Calculated properties

Calculations on tetragonal hafnium germanate (HfGeO4) (space group I41/amd, No. 141) with HSE06 yield a computed energy band gap of 6.23 eV. With mBEEF, we obtain for GaAlAsSb (space group P3m1) (-1.2% biaxial strain in the (0001) plane) a computed energy band gap of 0.79 eV. Calculations on tetragonal Fr4Na4Te3Se (space group I4mm, No. 107) with HSE06 (remark: doubtful: it includes the strain energy of another functional's geometry) yield an E_mix (ref. FrNaTe and FrNaSe, both P4/nmm) of 6.817 meV atom⁻¹. Calculations on monoclinic RbBe2F5 (space group C2, No. 5) ([010], [100] shear strain component = +1.5%) with r2SCAN yield a lowest zone-center optical phonon frequency (negative if imaginary) of 57.24 cm^-1, a direction-averaged optical dielectric constant of 1.841 and a directionally averaged long-wavelength refractive index of 1.357. As measured, unstrained RbBe2F5 (phase not stated) has a refractive index of 1.332 (mean index).